First-principles data

With r2SCAN meta-GGA, we obtain for Ru in Fm3̄m (under a constant hydrostatic pressure of 4 GPa, in tension along [111], other stresses relaxed, stress and strain counted from the hydrostatic state) (remark: past the first instability in r2SCAN) a lowest vibrational frequency of a small supercell strained 5% in tension (rigid translations removed, imaginary shown as negative) of -1.94 THz, a lowest vibrational frequency of a small supercell strained 10% in tension (rigid translations removed, imaginary shown as negative) of -4.30 THz and a lowest vibrational frequency of a small supercell strained 15% in tension (rigid translations removed, imaginary shown as negative) of -5.32 THz.